Relaxed structures from a DFT study of a Ga dangling bond (backed by three N) near the interface of SiO2 on GaN(1-100)

They can include metastable forms and reference structures, such as a clean host or a free molecule. Learned potentials proposed many of the starting structures, and made any amorphous part.

A reaction's end (FGa80H4N80O70Si35, net moment 1 μB), relaxed in r2SCAN:
270
Lattice="12.7344 0 0 0 10.3688 0 -0.7418 0.9081 25.2844" pbc="T T T"
N 10.906 4.709 0.418
Ga 10.921 2.741 0.597
N 4.565 4.84 0.637
Ga 10.938 7.947 0.627
Ga 1.393 8.049 0.606
N 10.859 9.9 0.639
N 1.466 10.038 0.6
Ga 1.408 2.8 0.689
N 7.715 4.609 0.702
N 1.398 4.753 0.671
Ga 4.59 2.886 0.808
Ga 7.739 8.048 0.829
Ga 4.543 8.068 0.791
N 4.626 10.021 0.822
Ga 7.732 2.698 0.946
N 7.703 9.988 0.904
Ga 12.526 0.244 1.497
Ga 9.344 5.353 1.537
Ga 12.485 5.431 1.471
N 12.519 2.193 1.582
Ga 6.168 5.414 1.649
Ga 2.967 5.485 1.6
N 9.351 7.308 1.619
N 12.545 7.383 1.585
Ga 9.359 0.222 1.716
Ga 2.988 0.286 1.692
N 2.982 2.235 1.69
N 9.412 2.162 1.721
N 2.921 7.428 1.675
N 6.148 7.363 1.686
Ga 6.146 0.278 1.835
N 6.111 2.212 1.84
Ga 12.515 2.828 3.418
N 2.97 4.813 3.439
N 9.351 4.778 3.416
N 12.508 4.79 3.35
Ga 12.534 8.012 3.421
N 12.53 9.975 3.375
Ga 9.375 2.825 3.519
Ga 2.967 2.857 3.507
N 6.153 4.805 3.496
Ga 2.94 8.03 3.502
Ga 6.15 8.001 3.534
Ga 9.361 7.973 3.472
N 9.355 9.93 3.519
N 2.968 9.986 3.501
Ga 6.149 2.856 3.612
N 6.15 9.95 3.607
Ga 1.352 5.432 4.343
Ga 10.949 5.42 4.346
Ga 10.966 0.226 4.38
Ga 1.354 0.253 4.372
N 1.358 2.208 4.384
N 7.779 2.188 4.446
N 10.964 2.183 4.411
Ga 4.546 5.443 4.404
Ga 7.771 5.423 4.388
N 1.355 7.383 4.413
N 4.537 7.389 4.428
N 7.765 7.369 4.416
N 10.961 7.37 4.389
Ga 7.773 0.229 4.45
Ga 4.541 0.251 4.459
N 4.538 2.205 4.462
Ga 1.363 2.838 6.221
Ga 10.942 2.831 6.237
N 1.363 4.794 6.194
N 4.559 4.797 6.241
N 7.763 4.787 6.23
N 10.938 4.787 6.199
Ga 10.957 8.011 6.235
N 1.368 9.975 6.214
N 10.952 9.964 6.222
Ga 4.553 2.844 6.277
Ga 7.769 2.833 6.271
Ga 1.37 8.021 6.251
Ga 4.545 8.02 6.271
Ga 7.759 8.012 6.258
N 4.546 9.97 6.275
N 7.761 9.963 6.274
N 2.95 2.197 7.148
Ga 2.95 5.434 7.14
Ga 12.518 5.428 7.149
N 6.164 2.197 7.164
N 9.358 2.193 7.183
N 12.519 2.192 7.158
Ga 6.166 5.429 7.151
Ga 9.358 5.422 7.153
N -0.199 7.38 7.204
N 2.951 7.386 7.203
N 6.149 7.379 7.166
N 9.366 7.374 7.155
Ga -0.206 10.607 7.159
Ga 2.947 10.611 7.164
Ga 6.152 10.609 7.162
Ga 9.365 10.606 7.157
Ga -0.225 2.836 8.983
Ga 2.959 2.838 8.969
Ga 6.167 2.841 8.993
Ga 9.344 2.834 9.022
N -0.222 4.793 8.991
N 2.953 4.795 8.972
N 6.17 4.794 8.991
N 9.354 4.785 8.995
Ga 6.143 8.017 9.007
Ga 9.371 8.017 8.987
N -0.206 9.965 8.991
N 2.955 9.97 8.992
N 6.145 9.966 8.984
N 9.354 9.972 8.989
Ga -0.18 8.017 9.059
Ga 2.954 8.026 9.06
N 1.369 2.177 9.861
N 4.565 2.185 9.863
N 10.933 2.2 9.943
Ga 4.557 5.441 9.875
Ga 7.769 5.407 9.935
Ga 1.369 5.455 9.91
N 7.765 7.359 9.86
Ga 1.378 10.581 9.939
Ga 4.55 10.594 9.908
Ga 7.738 10.624 9.875
Ga 10.946 10.609 9.912
N 7.742 2.211 9.951
Ga 10.929 5.413 9.952
N 4.549 7.391 9.98
N 10.952 7.367 9.951
N 1.399 7.399 10.081
Ga 1.377 2.869 11.638
Ga 7.773 8.034 11.646
Ga 4.551 2.846 11.662
N 1.359 4.832 11.719
N 4.56 4.803 11.678
N 4.53 9.959 11.728
N 7.722 9.979 11.674
N 10.947 9.953 11.727
Ga 7.714 2.834 11.813
Ga 10.941 2.848 11.781
N 7.786 4.776 11.795
N 10.906 4.795 11.804
Ga 4.573 8.025 11.847
Ga 10.957 8.004 11.775
N 1.384 9.932 11.762
Ga 1.41 8.012 12.019
N 2.951 2.227 12.52
N -0.162 2.146 12.612
N 9.337 2.148 12.645
N 6.249 7.334 12.611
Ga 9.325 10.583 12.597
N 6.089 2.14 12.717
Ga 2.982 5.413 12.655
Ga 6.146 5.379 12.652
N 9.32 7.421 12.651
Ga -0.204 10.546 12.697
Ga 6.133 10.546 12.666
Ga 2.96 10.614 12.722
Ga -0.216 5.367 12.755
Ga 9.341 5.439 12.811
N -0.244 7.321 12.911
N 3.099 7.368 13.111
H 9.363 2.423 13.63
Si 0.036 2.757 14.245
Si 2.896 2.863 14.164
O 2.885 4.45 14.158
O 5.991 4.41 14.182
O 6.093 9.538 14.191
O 9.162 9.775 14.194
H 2.887 10.28 14.198
Si 5.76 2.837 14.323
O -0.193 4.339 14.258
Si 6.371 7.965 14.259
Si 9.217 8.179 14.26
O -0.226 9.614 14.273
Si 12.15 8.073 14.519
O 9.457 5.029 14.586
O 1.509 2.298 14.783
O 4.276 2.353 14.821
O 5.209 7.076 14.95
Si 3.63 7.478 14.893
O 7.828 7.598 14.894
O 10.604 7.75 14.945
O 11.65 1.914 15.046
O 6.686 2.148 15.416
O 3.683 8.917 15.685
O 0.166 7.38 15.761
O 2.849 6.446 15.855
Si 9.357 4.707 16.16
O 7.896 4.136 16.52
Si 11.362 2.282 16.59
O 10.373 3.526 16.589
Si 7.266 2.697 16.818
O 8.235 1.47 17.147
O 9.626 5.876 17.242
O 0.026 2.712 17.26
Si 3.899 9.171 17.29
O 10.77 1.017 17.397
Si 0.098 7.596 17.381
Si 2.785 6.422 17.488
O 0.405 9.176 17.567
O 2.802 10.306 17.662
O 1.243 6.595 17.945
O 6.271 2.947 18.047
O 3.628 7.718 17.973
O 5.296 9.631 17.995
Si 9.359 1.076 18.194
O 3.425 5.106 18.169
O 11.478 7.308 18.194
Si 1.439 9.997 18.485
Si 10.118 6.546 18.623
Si 0.427 2.513 18.811
O 9.034 10.029 18.818
O 0.817 0.976 19.075
O 1.632 3.489 19.108
O 8.932 7.513 19.134
O 9.422 2.255 19.304
Si 3.099 4.027 19.343
O 4.131 2.796 19.37
Si 5.719 2.562 19.506
Si 5.629 9.848 19.597
O 1.822 9.006 19.677
O 6.032 1.024 19.835
O 11.947 2.944 19.762
O 10.435 5.603 19.927
Si 8.554 8.9 19.851
O 6.938 8.985 20.049
Si 10.59 2.392 20.422
O 4.306 9.555 20.508
O 6.367 3.44 20.713
O 3.14 4.661 20.819
Si 2.91 8.771 20.829
O 10.893 0.903 20.943
O 3.291 7.223 20.895
O 8.163 5.332 21.155
O 5.477 5.843 21.229
O 9.432 9.078 21.219
Si 9.765 5.08 21.319
H 8.061 1.298 21.418
O 10.085 3.496 21.482
Si 6.684 4.797 21.534
Si 3.876 5.889 21.527
O 12.064 8.987 21.775
Si 10.715 9.907 21.792
O 2.068 9.15 22.146
O 10.362 5.764 22.698
Si 0.587 9.294 22.788
O 3.469 5.8 23.105
O 0.319 10.883 23.111
O 6.691 4.669 23.158
O 10.541 10.429 23.308
O 2.631 0.896 23.844
O 8.243 11.128 23.811
O 8.282 6.565 23.949
O 5.42 11.095 23.87
Si 9.885 6.461 24.093
Si 6.897 5.844 24.246
O 5.62 6.797 24.151
O 0.551 8.435 24.155
Si 9.773 1.064 24.276
Si 1.098 1.297 24.259
O 10.152 2.621 24.364
O 0.792 2.86 24.369
Si 4.03 6.621 24.368
O 10.446 7.924 24.357
F 7.06 8.874 24.351
Si 6.863 1.157 24.527
Si 4.032 1.319 24.493
O 4.057 2.915 24.544
O 3.468 8.102 24.518
O 6.916 2.735 24.68
H 0.69 6 24.989

A reaction's end (FGa80H3N80O70Si35), relaxed in r2SCAN:
269
Lattice="12.7344 0 0 0 10.3688 0 -0.7418 0.9081 25.2844" pbc="T T T"
N 10.908 4.71 0.42
Ga 10.922 2.742 0.598
N 4.568 4.842 0.637
Ga 10.938 7.949 0.625
Ga 1.393 8.051 0.604
N 10.853 9.903 0.636
N 1.465 10.041 0.599
Ga 1.409 2.802 0.688
N 7.717 4.612 0.704
N 1.399 4.755 0.671
Ga 4.591 2.887 0.806
Ga 4.543 8.07 0.789
Ga 7.741 8.05 0.825
N 4.626 10.022 0.82
Ga 7.732 2.701 0.947
N 7.706 9.991 0.895
Ga 12.524 0.245 1.494
Ga 9.345 5.355 1.538
Ga 12.486 5.433 1.471
N 12.52 2.194 1.582
Ga 6.17 5.417 1.649
Ga 2.968 5.487 1.599
N 9.352 7.31 1.619
N 12.546 7.386 1.584
Ga 9.358 0.225 1.715
Ga 2.988 0.287 1.69
N 2.983 2.237 1.689
N 9.412 2.164 1.72
N 2.921 7.429 1.673
N 6.15 7.366 1.683
Ga 6.149 0.28 1.829
N 6.111 2.213 1.839
N 12.508 4.792 3.35
Ga 12.515 2.829 3.418
N 2.971 4.814 3.438
N 9.352 4.779 3.416
Ga 12.534 8.013 3.42
N 12.53 9.976 3.373
Ga 9.376 2.826 3.519
Ga 2.968 2.858 3.506
N 6.153 4.806 3.496
Ga 2.94 8.031 3.501
Ga 6.151 8.003 3.532
Ga 9.362 7.974 3.471
N 9.354 9.931 3.518
N 2.968 9.987 3.499
Ga 6.149 2.857 3.612
N 6.151 9.951 3.603
Ga 1.353 5.433 4.342
Ga 10.949 5.42 4.346
Ga 7.773 0.23 4.449
Ga 10.966 0.227 4.379
Ga 1.354 0.254 4.371
N 1.359 2.209 4.383
N 7.779 2.189 4.446
N 10.964 2.183 4.411
Ga 4.547 5.444 4.403
Ga 7.771 5.424 4.388
N 1.355 7.384 4.412
N 4.538 7.39 4.426
N 7.765 7.37 4.415
N 10.962 7.371 4.388
Ga 4.542 0.252 4.456
N 4.538 2.205 4.461
Ga 1.363 2.838 6.221
Ga 10.942 2.831 6.237
N 1.364 4.794 6.193
N 4.559 4.798 6.241
N 7.763 4.787 6.23
N 10.938 4.787 6.199
Ga 1.37 8.021 6.25
Ga 10.957 8.011 6.234
N 1.368 9.976 6.212
N 10.951 9.964 6.221
Ga 4.553 2.844 6.277
Ga 7.769 2.833 6.27
Ga 4.545 8.02 6.269
Ga 7.759 8.012 6.257
N 4.546 9.97 6.272
N 7.76 9.963 6.273
N 2.95 2.197 7.148
Ga 2.95 5.434 7.14
Ga 12.518 5.428 7.148
N 6.164 2.197 7.164
N 9.358 2.193 7.182
N 12.519 2.192 7.157
Ga 6.166 5.428 7.151
Ga 9.358 5.422 7.153
N -0.199 7.38 7.204
N 2.952 7.386 7.202
N 6.149 7.379 7.166
N 9.366 7.374 7.154
Ga -0.206 10.606 7.158
Ga 2.947 10.611 7.162
Ga 6.152 10.608 7.161
Ga 9.364 10.606 7.157
Ga -0.225 2.835 8.983
Ga 2.958 2.837 8.97
Ga 6.166 2.84 8.993
Ga 9.343 2.833 9.022
N -0.222 4.792 8.99
N 2.953 4.794 8.972
N 6.17 4.793 8.991
N 9.353 4.784 8.995
Ga 6.143 8.016 9.006
Ga 9.371 8.016 8.987
N -0.206 9.964 8.99
N 2.954 9.97 8.991
N 6.145 9.965 8.983
N 9.353 9.971 8.988
Ga -0.18 8.016 9.058
Ga 2.954 8.025 9.059
N 1.368 2.176 9.861
N 4.565 2.184 9.864
N 10.933 2.199 9.942
Ga 4.557 5.44 9.876
Ga 7.769 5.405 9.936
Ga 1.368 5.454 9.91
N 7.765 7.358 9.859
Ga 1.378 10.58 9.938
Ga 4.55 10.593 9.908
Ga 7.738 10.623 9.875
Ga 10.945 10.608 9.911
N 7.741 2.21 9.952
Ga 10.929 5.412 9.951
N 4.549 7.39 9.98
N 10.952 7.366 9.95
N 1.399 7.398 10.08
Ga 1.375 2.868 11.639
Ga 7.773 8.032 11.645
Ga 4.551 2.844 11.663
N 1.359 4.83 11.719
N 4.56 4.802 11.679
N 4.529 9.957 11.728
N 7.721 9.977 11.674
N 10.947 9.951 11.726
Ga 7.713 2.833 11.815
Ga 10.94 2.847 11.78
N 7.786 4.775 11.796
N 10.906 4.794 11.803
Ga 4.573 8.023 11.847
Ga 10.956 8.002 11.774
N 1.383 9.931 11.761
Ga 1.41 8.011 12.018
N 2.949 2.224 12.52
N -0.165 2.144 12.614
N 9.336 2.146 12.646
N 6.249 7.332 12.61
Ga 9.324 10.582 12.596
N 6.088 2.138 12.719
Ga 2.982 5.412 12.655
Ga 6.146 5.376 12.653
N 9.32 7.419 12.651
Ga -0.204 10.544 12.697
Ga 6.133 10.544 12.666
Ga 2.959 10.613 12.721
Ga -0.216 5.366 12.754
Ga 9.341 5.437 12.812
N -0.245 7.32 12.909
N 3.099 7.367 13.11
H 9.364 2.421 13.63
Si 0.033 2.757 14.247
Si 2.893 2.861 14.164
O 2.883 4.448 14.157
O 5.991 4.406 14.184
O 6.093 9.536 14.19
O 9.162 9.773 14.193
H 2.884 10.278 14.197
Si 5.757 2.834 14.326
O -0.193 4.339 14.258
Si 6.372 7.963 14.258
Si 9.217 8.177 14.259
O -0.227 9.613 14.273
Si 12.15 8.072 14.518
O 9.466 5.027 14.586
O 1.506 2.296 14.783
O 4.272 2.351 14.821
O 5.21 7.074 14.949
Si 3.631 7.477 14.894
O 7.829 7.595 14.893
O 10.605 7.749 14.945
O 11.646 1.919 15.054
O 6.677 2.141 15.423
O 3.683 8.914 15.688
O 0.168 7.376 15.758
O 2.851 6.442 15.854
Si 9.361 4.708 16.161
O 7.902 4.126 16.508
Si 11.368 2.289 16.601
O 10.39 3.543 16.606
Si 7.27 2.692 16.818
O 8.244 1.467 17.141
O 9.607 5.881 17.244
O 0.04 2.707 17.264
Si 3.898 9.166 17.294
O 10.775 1.03 17.416
Si 0.098 7.588 17.378
Si 2.787 6.415 17.487
O 0.401 9.168 17.568
O 2.797 10.298 17.665
O 1.244 6.589 17.943
O 3.634 7.71 17.973
O 5.292 9.634 17.999
O 6.288 2.948 18.058
Si 9.357 1.075 18.201
O 3.419 5.094 18.165
O 11.478 7.296 18.187
Si 1.435 9.986 18.488
Si 10.116 6.542 18.623
Si 0.429 2.501 18.817
O 9.033 10.023 18.817
O 0.807 0.961 19.082
O 1.641 3.462 19.13
O 8.936 7.511 19.144
O 9.4 2.243 19.325
Si 3.105 4.02 19.349
O 4.15 2.801 19.385
Si 5.739 2.561 19.518
Si 5.631 9.851 19.6
O 1.824 8.991 19.675
O 6.054 1.021 19.844
O 11.938 2.935 19.754
O 10.437 5.598 19.926
Si 8.551 8.898 19.853
O 6.935 8.978 20.048
Si 10.584 2.393 20.426
O 4.303 9.568 20.508
O 6.39 3.433 20.726
O 3.138 4.671 20.817
Si 2.912 8.776 20.831
O 3.307 7.232 20.909
O 10.878 0.909 20.961
O 8.168 5.34 21.163
O 5.482 5.837 21.221
O 9.421 9.087 21.224
Si 9.769 5.082 21.322
O 10.083 3.497 21.485
Si 6.691 4.797 21.538
Si 3.883 5.89 21.528
O 12.06 8.99 21.774
Si 10.708 9.906 21.799
O 2.065 9.16 22.143
O 10.371 5.766 22.699
Si 0.584 9.3 22.787
O 3.483 5.797 23.107
O 0.315 10.888 23.11
O 6.688 4.675 23.162
O 10.539 10.419 23.319
O 2.629 0.897 23.843
O 8.241 11.156 23.779
O 8.287 6.563 23.949
O 5.42 11.097 23.866
Si 9.89 6.46 24.094
Si 6.899 5.85 24.249
O 5.626 6.809 24.157
O 0.551 8.44 24.153
Si 9.769 1.068 24.271
Si 1.097 1.299 24.258
F 7.086 8.882 24.347
O 10.157 2.623 24.364
O 0.792 2.863 24.368
Si 4.035 6.623 24.369
O 10.451 7.922 24.359
Si 6.865 1.164 24.516
Si 4.031 1.321 24.491
O 4.054 2.916 24.542
O 3.467 8.103 24.516
O 6.908 2.741 24.681
H 0.69 6.002 24.989

A reaction's end (FGa80H4N80O70Si35, net moment 1 μB), relaxed in HSE06:
270
Lattice="12.7344 0 0 0 10.3688 0 -0.7418 0.9081 25.2844" pbc="T T T"
N 10.893 4.695 0.424
Ga 10.903 2.72 0.596
N 4.585 4.842 0.631
Ga 1.392 8.047 0.602
N 1.458 10.038 0.608
Ga 1.401 2.795 0.695
N 7.707 4.605 0.71
N 1.398 4.748 0.677
Ga 10.938 7.933 0.66
Ga 7.736 7.984 0.689
N 10.854 9.884 0.651
Ga 4.592 2.88 0.813
Ga 4.548 8.064 0.819
N 4.614 10.017 0.835
Ga 7.729 2.686 0.941
N 7.691 9.97 0.895
Ga 12.517 0.237 1.503
Ga 12.483 5.423 1.477
N 12.508 2.187 1.579
Ga 9.343 5.355 1.554
Ga 2.968 5.482 1.599
N 9.361 7.299 1.64
N 12.556 7.375 1.592
Ga 9.343 0.201 1.718
Ga 2.981 0.284 1.698
N 9.401 2.148 1.726
N 2.98 2.236 1.691
Ga 6.169 5.425 1.675
N 2.916 7.422 1.673
N 6.138 7.362 1.712
Ga 6.145 0.259 1.837
N 6.112 2.201 1.836
Ga 12.508 2.821 3.419
N 2.973 4.81 3.437
N 9.347 4.767 3.424
N 12.505 4.784 3.353
Ga 12.533 8.005 3.428
N 12.527 9.97 3.379
Ga 9.37 2.814 3.522
Ga 2.966 2.854 3.509
N 6.153 4.794 3.505
Ga 2.94 8.023 3.505
Ga 6.154 7.998 3.542
Ga 9.353 7.968 3.475
N 9.349 9.925 3.524
N 2.964 9.981 3.503
Ga 6.15 2.845 3.611
N 6.147 9.947 3.613
Ga 1.352 5.427 4.342
Ga 10.945 5.416 4.349
Ga 1.351 0.247 4.375
Ga 10.961 0.219 4.382
N 1.355 2.205 4.382
N 10.96 2.177 4.412
Ga 4.546 5.441 4.408
Ga 7.77 5.417 4.397
N 1.356 7.378 4.416
N 4.534 7.386 4.435
N 7.764 7.362 4.426
N 10.96 7.366 4.395
Ga 4.538 0.245 4.461
Ga 7.77 0.224 4.455
N 4.536 2.2 4.46
N 7.775 2.183 4.45
Ga 1.362 2.834 6.22
Ga 10.94 2.826 6.237
N 1.364 4.79 6.193
N 4.558 4.793 6.243
N 7.762 4.782 6.237
N 10.937 4.783 6.201
Ga 10.957 8.005 6.237
N 1.367 9.972 6.215
N 10.95 9.96 6.224
Ga 4.552 2.839 6.276
Ga 7.767 2.828 6.273
Ga 1.37 8.016 6.252
Ga 4.543 8.016 6.274
Ga 7.759 8.006 6.263
N 4.545 9.966 6.277
N 7.759 9.958 6.277
N 2.949 2.194 7.147
Ga 2.95 5.43 7.14
Ga 12.518 5.424 7.147
N 6.162 2.193 7.165
N 9.357 2.19 7.183
N 12.519 2.189 7.155
Ga 6.165 5.425 7.154
Ga 9.358 5.418 7.156
N -0.199 7.376 7.205
N 2.95 7.383 7.205
N 6.148 7.375 7.169
N 9.367 7.37 7.159
Ga -0.207 10.603 7.157
Ga 2.947 10.608 7.164
Ga 6.151 10.604 7.163
Ga 9.363 10.602 7.158
Ga -0.224 2.833 8.98
Ga 2.961 2.834 8.969
Ga 6.166 2.838 8.993
Ga 9.344 2.831 9.021
N -0.22 4.79 8.989
N 2.955 4.792 8.971
N 6.171 4.791 8.992
N 9.354 4.782 8.997
Ga 6.143 8.013 9.007
Ga 9.371 8.013 8.989
N -0.205 9.963 8.989
N 2.955 9.968 8.991
N 6.145 9.963 8.984
N 9.354 9.969 8.989
Ga -0.18 8.014 9.057
Ga 2.955 8.023 9.059
N 1.369 2.176 9.858
N 4.567 2.183 9.865
N 10.935 2.198 9.939
Ga 4.559 5.438 9.874
Ga 7.769 5.403 9.935
Ga 10.931 5.41 9.949
Ga 1.37 5.452 9.906
N 7.765 7.356 9.86
Ga 1.378 10.579 9.934
Ga 4.551 10.591 9.906
Ga 7.738 10.621 9.873
Ga 10.947 10.606 9.908
N 7.741 2.209 9.951
N 4.55 7.388 9.979
N 10.954 7.365 9.95
N 1.4 7.397 10.078
Ga 1.378 2.869 11.634
Ga 7.773 8.033 11.644
Ga 4.557 2.843 11.665
N 1.362 4.831 11.713
N 4.564 4.8 11.676
N 4.533 9.956 11.725
N 7.722 9.977 11.669
N 10.949 9.952 11.722
Ga 7.715 2.832 11.813
Ga 10.943 2.847 11.775
N 7.789 4.774 11.796
N 10.908 4.795 11.8
Ga 4.576 8.022 11.843
Ga 10.959 8.004 11.772
N 1.385 9.93 11.755
Ga 1.411 8.011 12.012
N 2.952 2.226 12.512
N -0.162 2.146 12.608
N 9.34 2.144 12.636
Ga 2.985 5.407 12.649
N 6.251 7.33 12.606
N 9.321 7.422 12.645
Ga 9.326 10.58 12.588
N 6.095 2.137 12.724
Ga -0.212 5.369 12.745
Ga 6.148 5.374 12.651
Ga -0.201 10.544 12.689
Ga 6.135 10.543 12.662
Ga 2.96 10.614 12.712
Ga 9.344 5.441 12.807
N -0.242 7.322 12.903
N 3.102 7.364 13.096
H 9.369 2.414 13.62
O 2.888 4.443 14.148
Si 0.044 2.763 14.236
Si 2.897 2.859 14.154
O -0.178 4.341 14.243
O 5.988 4.402 14.176
Si 9.217 8.18 14.25
O 6.098 9.533 14.181
O 9.16 9.772 14.182
H 2.877 10.284 14.194
Si 5.756 2.833 14.33
Si 6.374 7.964 14.251
O -0.226 9.612 14.261
Si 12.149 8.076 14.509
O 9.467 5.051 14.585
O 1.511 2.298 14.773
O 4.272 2.347 14.811
O 5.21 7.079 14.938
Si 3.633 7.479 14.874
O 7.83 7.601 14.883
O 10.605 7.758 14.932
O 11.659 1.938 15.051
O 6.657 2.157 15.451
O 3.677 8.916 15.659
O 2.853 6.447 15.834
O 0.16 7.386 15.753
Si 9.36 4.725 16.154
O 7.902 4.144 16.492
Si 11.377 2.32 16.591
O 10.39 3.561 16.587
Si 7.269 2.719 16.831
O 8.246 1.501 17.157
O 0.04 2.745 17.265
O 9.603 5.88 17.254
Si 3.884 9.178 17.263
O 10.786 1.06 17.396
Si 0.095 7.586 17.372
Si 2.792 6.426 17.464
O 0.375 9.164 17.58
O 2.766 10.292 17.621
O 1.254 6.599 17.923
O 3.638 7.721 17.945
O 5.266 9.673 17.961
O 6.311 2.997 18.084
Si 9.377 1.093 18.189
O 3.419 5.11 18.152
O 11.49 7.268 18.188
Si 1.425 9.988 18.472
Si 10.119 6.54 18.627
Si 0.44 2.514 18.81
O 9.084 10.027 18.775
O 0.81 0.971 19.055
O 1.658 3.464 19.125
O 8.951 7.52 19.137
O 9.43 2.241 19.331
Si 3.107 4.05 19.343
O 4.166 2.848 19.401
Si 5.747 2.586 19.53
Si 5.629 9.876 19.558
O 1.834 9.005 19.661
O 6.045 1.042 19.823
O 11.961 2.947 19.762
Si 8.563 8.921 19.811
O 10.431 5.609 19.941
O 6.949 9.008 19.929
Si 10.609 2.402 20.43
O 4.303 9.595 20.467
O 6.394 3.429 20.762
O 3.118 4.722 20.803
Si 2.921 8.81 20.819
O 3.335 7.275 20.941
O 10.91 0.926 20.972
O 8.168 5.332 21.176
O 5.486 5.833 21.226
O 9.424 9.122 21.187
Si 9.768 5.085 21.329
O 10.101 3.506 21.485
Si 3.891 5.913 21.525
Si 6.694 4.8 21.554
O 12.059 8.999 21.778
Si 10.71 9.919 21.787
O 2.063 9.197 22.123
F 6.51 8.855 22.601
O 10.337 5.763 22.722
Si 0.587 9.31 22.783
O 3.525 5.805 23.113
O 0.305 10.889 23.124
O 6.693 4.71 23.184
H 6.121 8.229 23.169
O 10.516 10.415 23.308
O 8.208 11.025 23.844
O 2.62 0.902 23.86
O 5.412 11.092 23.902
O 8.274 6.64 23.983
Si 9.883 6.467 24.117
O 5.659 6.875 24.143
O 0.576 8.447 24.145
Si 9.741 1.023 24.291
Si 1.087 1.297 24.271
Si 6.916 5.865 24.278
O 10.084 2.586 24.372
O 0.78 2.858 24.377
Si 4.048 6.631 24.382
O 10.466 7.914 24.387
Si 6.854 1.166 24.54
Si 4.02 1.314 24.512
O 3.5 8.112 24.526
O 4.063 2.907 24.553
O 6.957 2.738 24.658
H 0.685 5.989 24.995
